crystal & symmetry & system & functional & remark & result \\
\hline
In2Ga2Al3N7 & Cm & neutral Ga-on-Al antisite (site 1 of 3), 28-atom cell & DFT-PBEsol & doubtful: the cell isn't fully relaxed & calculated widest band gap in the vicinity of the Fermi level 1.220 eV; calculated electronic gap between occupied and empty levels 1.220 eV \\
UFe2Si2 & I4/mmm & (100) surface, 7.8 Å film & DFT-PBEsol & doubtful & average DOS within approximately ±0.2 eV of the Fermi level 1.285 states/eV per atom; spin polarization P close to the Fermi level 55.25 %; maximum local spin moment 1.615 μ_B \\
Cs4Cl3Br & Pm-3m & Se substituting for Br, 1 in 4 & DFT (r2SCAN) & - & ΔE$_{sub}$ 3.2 eV \\
MnSi2 & I4/mmm & (001) surface, 7.3 Å film & PBEsol+DMFT & - & calculated band gap 0.0 eV \\